Crystal & Space group & Method & Result \\
\hline
FeB₄(101) & #58 & r2SCAN & surface energy per unit area 1.81 J m-2 \\
Au₅BO₄ & #111 & r2SCAN & net spin moment 0.00 Bohr magnetons per atom \\
Nb₆BiSb & #200 & r²SCAN, Reuss's bound at 300 K & r2SCAN Reuss-averaged bulk modulus at room temperature 168.8 GPa \\
HfMnB4 & Cmmm & r2SCAN & shear modulus μ 208 GPa; E 483 GPa \\